Lu2AuAlSe5 (space group P3m1), 2 GPa by rev-vdW-DF2 => volume strain ε_V -3.929 %
CuNi (space group P-6m2), 2.5 GPa by DFT-PBE => volume strain ε_V -1.419 %